First-principles data

## Ba2SrCoSe6 (Fm-3m)
HSE06 hybrid DFT results
remark: doubtful: it includes the strain energy of another functional's geometry
formation energy: -1.10 eV per atom

## tetragonal Au2In4Sb (I4mm)
DFT (PBEsol) results
formation energy: -0.04 eV per atom

## ScBiSeTe2 (R-3m)
HSE06+D3(BJ) results
remark: doubtful: it includes the strain energy of another functional's geometry
formation energy: -0.92 eV per atom

## MgSc2SnO6 (P-6m2)
MACE-MPA-0 (machine-learned potential) results
formation energy: -2.75 eV per atom